{"compound": "conversion of the ring species cyclo[CH(O)CH2CH2CHCHCH]* to cyclo[CH(O)CH2CHCHCHCH]* with release of H* onto Mo(110)", "method": "harmonic transition-state theory on optB88-vdW//rev-vdW-DF2", "remark": "the same calculation in rev-vdW-DF2 missed its lab check on barriers", "200 °C forward rate constant, log10(k/s⁻¹)": 11.3, "300 °C forward rate constant, log10(k/s⁻¹)": 11.6, "400 °C forward rate constant, log10(k/s⁻¹)": 11.9, "log10 of the site-normalized backward rate constant in s⁻¹ at unit coverages, 300 °C": 5.9}
{"compound": "the reaction C2H6* → C2H5* + H* on N/Ti-terminated TiN(100)", "method": "harmonic transition-state theory on optB88-vdW//rev-vdW-DF2", "remark": "the same calculation in rev-vdW-DF2 missed its lab check on barriers", "200 °C forward rate constant, log10(k/s⁻¹)": -3.4, "300 °C forward rate constant, log10(k/s⁻¹)": -0.8, "400 °C forward rate constant, log10(k/s⁻¹)": 1.0, "log10 of the site-normalized backward rate constant in s⁻¹ at unit coverages, 300 °C": 7.4, "log10 of the reactive uptake coefficient per gas-surface collision at T = 300 °C": -12.5}
{"compound": "SiClOC(CH3)(CHC(CH3)(O))(a) fragmentation to acac(a) + SiCl(a) on (111)-oriented CoSi2 with a terminating layer of Si", "system": "acac: acetylacetonate", "method": "harmonic transition-state theory on r2SCAN+rVV10//rev-vdW-DF2", "remark": "the same calculation in rev-vdW-DF2 missed its lab check on barriers", "200 °C forward rate constant, log10(k/s⁻¹)": -0.2, "300 °C forward rate constant, log10(k/s⁻¹)": 2.2, "400 °C forward rate constant, log10(k/s⁻¹)": 3.8, "log10 of the site-normalized backward rate constant in s⁻¹ at unit coverages, 300 °C": 3.4}
{"compound": "dissociation of adsorbed NHN into adsorbed NH and N on Ru(0001)", "method": "harmonic transition-state theory on rev-vdW-DF2", "remark": "this method missed its lab check on barriers", "200 °C forward rate constant, log10(k/s⁻¹)": 7.1, "300 °C forward rate constant, log10(k/s⁻¹)": 8.2, "400 °C forward rate constant, log10(k/s⁻¹)": 9.0, "log10 of the site-normalized backward rate constant in s⁻¹ at unit coverages, 300 °C": -11.6}
{"compound": "dissociation of adsorbed CH2CH2I into adsorbed C2H4 and I on Ni(111)", "method": "harmonic transition-state theory on rev-vdW-DF2", "remark": "this method missed its lab check on barriers; the saddle is mainly another motion than the bond's breaking", "200 °C forward rate constant, log10(k/s⁻¹)": 11.5, "300 °C forward rate constant, log10(k/s⁻¹)": 11.6, "400 °C forward rate constant, log10(k/s⁻¹)": 11.7, "log10 of the site-normalized backward rate constant in s⁻¹ at unit coverages, 300 °C": -8.0}
{"compound": "the reaction SiClF3* → SiF3* + Cl* on Si-terminated tetragonal MoSi2(112)", "method": "harmonic transition-state theory on RPBE//rev-vdW-DF2", "remark": "the reactant is unbound in this method, so this means little", "200 °C forward rate constant, log10(k/s⁻¹)": 3.7, "300 °C forward rate constant, log10(k/s⁻¹)": 5.2, "400 °C forward rate constant, log10(k/s⁻¹)": 6.2}
{"compound": "reaction Co(EtCp)2* → Co(EtCp)* + (EtCp)* on Al/Co-terminated CoAl(110)", "method": "harmonic transition-state theory on optB88-vdW//rev-vdW-DF2", "remark": "the same calculation in rev-vdW-DF2 missed its lab check on barriers; DFT didn't follow the whole path", "200 °C forward rate constant, log10(k/s⁻¹)": 1.8, "300 °C forward rate constant, log10(k/s⁻¹)": 3.7, "400 °C forward rate constant, log10(k/s⁻¹)": 5.1, "log10 of the site-normalized backward rate constant in s⁻¹ at unit coverages, 300 °C": -9.2, "log10 of the reactive uptake coefficient per gas-surface collision at T = 300 °C": -1.5}
{"compound": "SiHOC(CH3)(CHC(CH3)(O))* → acac* + SiH* on the Ru/Si-terminated (110) surface of CsCl-type RuSi", "system": "acac: acetylacetonate", "method": "harmonic transition-state theory on optB88-vdW//rev-vdW-DF2", "remark": "the same calculation in rev-vdW-DF2 missed its lab check on barriers; close to its periodic image, so may depend on the cell's size", "200 °C forward rate constant, log10(k/s⁻¹)": 4.4, "300 °C forward rate constant, log10(k/s⁻¹)": 5.8, "400 °C forward rate constant, log10(k/s⁻¹)": 6.9, "log10 of the site-normalized backward rate constant in s⁻¹ at unit coverages, 300 °C": 10.2}
{"compound": "the reaction SiHN(C(CH3)(NCH(CH3)2))(CH(CH3)2)* → SiN(C(CH3)(NCH(CH3)2))(CH(CH3)2)* + H* on Ni/Si-terminated NiSi(111)", "method": "harmonic transition-state theory on r2SCAN+rVV10//rev-vdW-DF2", "remark": "the same calculation in rev-vdW-DF2 missed its lab check on barriers; the surface itself rearranges", "200 °C forward rate constant, log10(k/s⁻¹)": 13.0, "300 °C forward rate constant, log10(k/s⁻¹)": 13.0, "400 °C forward rate constant, log10(k/s⁻¹)": 13.0, "log10 of the site-normalized backward rate constant in s⁻¹ at unit coverages, 300 °C": 5.1}
{"compound": "Ta(NH)I4(ads) → TaI4(ads) + NH(ads) on ε-TaN(10-11) (N termination)", "method": "harmonic transition-state theory on rev-vdW-DF2", "remark": "this method missed its lab check on barriers", "200 °C forward rate constant, log10(k/s⁻¹)": 0.2, "300 °C forward rate constant, log10(k/s⁻¹)": 2.3, "400 °C forward rate constant, log10(k/s⁻¹)": 3.8, "log10 of the site-normalized backward rate constant in s⁻¹ at unit coverages, 300 °C": 0.4}
{"compound": "decomposition of adsorbed Ir(cyclo[C(CH2)CHCHCHCH])(1,3-cyclohexadiene) to adsorbed Ir(1,3-cyclohexadiene) and adsorbed cyclo[C(CH2)CHCHCHCH] on the (111) surface of iridium", "system": "chd: 1,3-cyclohexadiene", "method": "harmonic transition-state theory on r2SCAN+rVV10//rev-vdW-DF2", "remark": "the same calculation in rev-vdW-DF2 missed its lab check on barriers", "200 °C forward rate constant, log10(k/s⁻¹)": 9.9, "300 °C forward rate constant, log10(k/s⁻¹)": 10.5, "400 °C forward rate constant, log10(k/s⁻¹)": 11.0, "log10 of the site-normalized backward rate constant in s⁻¹ at unit coverages, 300 °C": 3.3}
{"compound": "reaction Pt(MeCp)(CH3)3* + H* → Pt(MeCp)(CH3)2* + CH4* on Si-terminated PtSi(011) (axes b < a < c)", "method": "harmonic transition-state theory on RPBE//rev-vdW-DF2", "lg(k_f/s⁻¹) at 200 °C, site-normalised, unit coverages": 1.9, "lg(k_f/s⁻¹) at 300 °C, site-normalised, unit coverages": 3.9, "lg(k_f/s⁻¹) at 400 °C, site-normalised, unit coverages": 5.2, "log10 of the site-normalized backward rate constant in s⁻¹ at unit coverages, 300 °C": -7.8}
{"compound": "the reaction CHCHC* → CCHC* + H* on Rh(111) precovered with 7.9 O per nm²", "system": "1.01 nm² cell", "method": "harmonic transition-state theory on rev-vdW-DF2", "remark": "this method missed its lab check on clean surfaces' barriers; the layer rearranges into a higher form than its reference, and a lower one may exist; the search may have missed a lower arrangement of the layer", "200 °C forward rate constant, log10(k/s⁻¹)": 3.3, "300 °C forward rate constant, log10(k/s⁻¹)": 5.0, "400 °C forward rate constant, log10(k/s⁻¹)": 6.2, "log10 of the site-normalized backward rate constant in s⁻¹ at unit coverages, 300 °C": 9.8}
{"compound": "the reaction Co(CO)3(NO)* → Co(CO)2(NO)* + CO* on Co(0001)", "method": "harmonic transition-state theory on RPBE//rev-vdW-DF2", "remark": "a ligand is bound by another atom than usual; it probably has a faster way to split; no saddle, as the path falls straight to the products", "200 °C forward rate constant, log10(k/s⁻¹)": 6.6, "300 °C forward rate constant, log10(k/s⁻¹)": 7.6, "400 °C forward rate constant, log10(k/s⁻¹)": 8.3}
{"compound": "the reaction TaBr3* → TaBr2* + Br* on Al-terminated Al3Ta(110)", "method": "harmonic transition-state theory on RPBE//rev-vdW-DF2", "200 °C forward rate constant, log10(k/s⁻¹)": 10.0, "300 °C forward rate constant, log10(k/s⁻¹)": 10.4, "400 °C forward rate constant, log10(k/s⁻¹)": 10.8, "log10 of the site-normalized backward rate constant in s⁻¹ at unit coverages, 300 °C": 8.0}
{"compound": "elementary step CH2CH* + O* → C2H2* + OH* on W(110)", "method": "harmonic transition-state theory on optB88-vdW//rev-vdW-DF2", "remark": "the same calculation in rev-vdW-DF2 missed its lab check on barriers; a lower path, on which other bonds change too, may exist", "lg(k_f/s⁻¹) at 200 °C, site-normalised, unit coverages": -0.9, "lg(k_f/s⁻¹) at 300 °C, site-normalised, unit coverages": 1.5, "lg(k_f/s⁻¹) at 400 °C, site-normalised, unit coverages": 3.3, "log10 of the site-normalized backward rate constant in s⁻¹ at unit coverages, 300 °C": 1.9}